Calculated properties

HSE06 on r2SCAN geometries predicts that an O atom (bonded to 2 In and 1 Ga at 1.85 to 2.17 Å) in amorphous 3:2:1 indium-gallium-zinc oxide (pristine, quenched model 2) (remark: such values missed their lab check; a learned potential made the glass) has a quadrupole coupling C_Q of ¹⁷O of 5.38 MHz.

transition-state theory on optB88-vdW//r2SCAN+rVV10 gives the reaction [C4H9S]* + Mo(C6H6)2 → [C4H9S]Mo(C6H6)* + C6H6 at a full inhibitor layer of butanethiol (bound by BuSH → C4H9S* + ½ H2; 5.6 per nm²), less one molecule per cell, on pristine (100) surface of TiN (surface cell area 1.78 nm², p = 10 Pa) (remark: not checked against measurements; from a constrained structure, not a true saddle; the reference layer relaxed to a lower form; with estimated vibrations) a log10 of the rate constant of the reaction from the adsorbed state in s⁻¹ (250 °C) of -21.6.

transition-state theory on ωB97M-V//r2SCAN+rVV10 gives the reaction C2H3O2* + H2 → AcOH + H* at a full inhibitor layer of acetic acid (bound by AcOH + NH2* → C2H3O2* + NH3; 4.3 per nm²) on amorphous Si3N4 with 4.3×10¹⁴ cm⁻² NH2 and 4.3×10¹⁴ cm⁻² NH (surface cell area 1.16 nm², p = 10 Pa) (remark: r2SCAN+rVV10 missed its lab check on layers' densities and losses; its edge-sharing tetrahedra may be unusually reactive; one patch of a glass that a learned potential made; the slab has a lower form) a Arrhenius activation energy of the reaction from the adsorbed state (250 °C) of 2.22 eV, a log10 of the rate constant of the reaction from the adsorbed state in s⁻¹ (250 °C) of -12.1, a log10 of the reverse rate constant in s⁻¹ (250 °C) of -3.8, a Arrhenius activation energy of desorption of the gaseous product (250 °C) of 0.64 eV, a log10 of the rate constant of desorption of the gaseous product in s⁻¹ (250 °C) of 10.6 and a log10 of the reaction probability per collision (250 °C) of -24.5.

HSE06 ΔSCF on r2SCAN+rVV10 geometries gives a Cl atom (in Cl3Hf; bonded to Hf; accepting an H bond from O; one of 3 alike) of the adsorbed product of the step O-H* + HfCl4 → O-HfCl3* + HCl on hydroxylated rutile SnO2(110), with 4.7 terminal OH and 4.7 bridging OH per nm² (θ = 0.78 nm⁻²) (remark: its lab check passed, but had no case like this; the product may have lower forms) a core-level Cl 2p3/2 binding energy (from the vacuum level of the adsorbate-free surface, calibrated to one measured line) of 203.83 eV.